Computed values

compound  space group  theory  result
potassium magnesium cadmium arsenide (KMg$_2$Cd$_2$As$_3$)  R$\bar{3}$m  r²SCAN  volume per atom 25.7 Å³/atom
iron nickel zinc antimonide (Fe$_5$Ni$_2$ZnSb$_{16}$)  P2/m  r²SCAN  bulk modulus B$_0$ 71 GPa
magnesium beryllium selenide (MgBe$_2$Se$_3$)  Cc  HSE  calculated band gap 3.54 eV
intermetallic BaZnInPb$_2$  I4mm  r²SCAN  enthalpy of formation -0.43 eV/atom